DFT results

monoclinic YK<sub>2</sub>SbS<sub>4</sub> (space group P2/m, no. 10), neutral copper at an interstitial site (Cu<sub>i</sub>), 32-atom simulation cell, with respect to the elemental phases | DFT-LDA (remark: doubtful: it includes the strain energy of another functional's geometry) | formation energy: 1.35 eV